We ran RPBE on ordered Sn0.125Si0.375Ge0.5 (space group P-43m, No. 215) (remark: doubtful: it includes the strain energy of another functional's geometry) and found that its energy relative to the composition-weighted average of SiGe and SnGe in their F-43m forms is 40.56 meV/atom.

We ran PET-MAD-S 1.6 (machine-learned potential) on ordered Sn0.25Si0.25Ge0.5 (space group P-4m2, No. 115) and found that its energy relative to the composition-weighted average of SiGe and SnGe in their F-43m forms is 47.97 meV/atom.